1. orthorhombic InAu3 [#59], uniaxial [100] strain of +2.4%, laterally clamped: PBEsol ⟨dNN⟩ 2.945 Å, minimum first-shell distance around In 2.951 Å, longest In–X distance (X = first-shell neighbor) 2.983 Å
2. hexagonal SnGe3 [#186], biaxially strained by +1% in the (0001) plane, cell otherwise fixed: PBEsol ⟨dNN⟩ 2.532 Å, minimum first-shell distance around Sn 2.610 Å, longest Sn–X distance (X = first-shell neighbor) 2.651 Å
3. orthorhombic Co2Fe3 [#69], biaxially strained by +2.25% in the (001) plane, cell otherwise fixed: PBEsol ⟨dNN⟩ 2.427 Å, minimum first-shell distance around Co 2.419 Å, longest Co–X distance (X = first-shell neighbor) 2.469 Å
4. MoWO6, sheet, biaxial strain ε∥ = -1%: r2SCAN ⟨dNN⟩ 1.774 Å, vertical distance between the top and bottom atoms 6.416 Å, minimum first-shell distance around Mo 1.669 Å, longest Mo–X distance (X = first-shell neighbor) 2.056 Å
5. tetragonal NbTiHfN3 [#107], uniaxial [110] strain of +1%, laterally clamped: PBEsol ⟨dNN⟩ 2.125 Å, minimum first-shell distance around N 2.093 Å, longest N–X distance (X = first-shell neighbor) 2.331 Å
6. CsCl-type cobalt aluminide, uniaxial [111] strain of +2%, laterally clamped: PBE ⟨dNN⟩ 2.475 Å, minimum first-shell distance around Al 2.475 Å, longest Al–X distance (X = first-shell neighbor) 2.519 Å
7. tetragonal Pb2Ni3Pt3 [#115], at the lattice parameters of Pt3Ni3Sb2: PBEsol ⟨dNN⟩ 2.708 Å, mean bond length between the Pb site and its 12 nearest neighbours 2.741 Å
8. Sn2SeTe [R-3m], on the lattice of Pb2SeTe: PBE ⟨dNN⟩ 3.163 Å, mean bond length between the Sn site and its 6 nearest neighbours 3.197 Å